Calculated properties

Compound & Symmetry & Method & Color coordinate L* & CIELAB a* & b* & C* value in CIELAB color space \\
\hline
Mn$_{2}$Ti$_{6}$Hf & No. 12 & DFT-r2SCAN & 80 & 1 & -3 & 3 \\